Computed values

| crystal | symmetry | system | functional | remark | ionization energy [eV] |
|---|---|---|---|---|---|
| MgTiN₂ | R-3m, no. 166 | (11-20) slab, 4.5 Å thick film | HISS | - | 4.60 |
| alpha-ThCl₄ | - | (100) slab, 6.4 Å thick film | HISS | doubtful: the cells may differ in a second way, such as a distortion that only some of them made, so their differences needn't come from the stated change | 9.77 |